[SevenNet-l3i5 (machine-learned potential)] CsCl-type iron monosilicide: energy of formation = -0.5 eV per atom [measured: FeSi (P213): formation enthalpy -19 kcal/mol (298 K)]
[LDA] orthorhombic YSc2N3 (Immm): shear modulus (Hill average) = 152.6 GPa, Young's modulus (Hill average) = 366.6 GPa, Poisson's ratio (Hill average) = 0.201, longitudinal speed of sound in a polycrystal = 8.927 km/s, transverse speed of sound in a polycrystal = 5.459 km/s, elastic Debye temperature = 785.2 K
[PBEsol] orthorhombic SnSi3CGe3 (Pmm2) (remark: doubtful: the gap is so narrow that the bands may be crossed or inverted): computed smallest direct gap = 0.123 eV
[PBE] orthorhombic W3TaO8 (Pmmm), (100) in-plane biaxial strain of -2.25%, no out-of-plane cell relaxation: computed band gap = 0.0 eV
[PBEsol] monoclinic Pb10S9Se (C2/m), ε_[001] = +1.5%, uniaxial: energy relative to the unstrained cell = 1.112 meV/atom, uniaxial stress, positive in tension = 0.947 GPa
[revPBE] cubic barium titanate, +2% strain along the [001] axis, no transverse cell relaxation: mean electron mass = 0.59 electron masses [measured: BaTiO3 (P4mm): electron mass 6.5 m_e (n-type)]
[HSE06@PBE] Ga2AlB3N6 (R3): computed smallest direct gap = 3.530 eV
[mBJ] orthorhombic SnGe2O6 (C222): mean electron mass = 0.50 electron masses
[LDA] tetragonal HfZrO4 (HZO) (P-4m2), biaxial ε∥ = +1.6%, (001) plane: mean electron mass = 0.80 electron masses
[LDA] trigonal AlGaIn6N8 (P3m1), biaxial ε∥ = +3%, (0001) plane: mean in-plane stress, positive in tension = 8.244 GPa
[PET-MAD-S 1.6 (machine-learned potential)] orthorhombic Ru4NbTaTi2 (Pmmm): bulk modulus = 165 GPa
[PET-MAD-S 1.6+D3(BJ) (machine-learned potential)] hexagonal MoSSe (P63mc), biaxial ε∥ = +1.5%, (0001) plane: energy relative to the unstrained cell = 5.767 meV/atom, mean in-plane stress, positive in tension = 3.101 GPa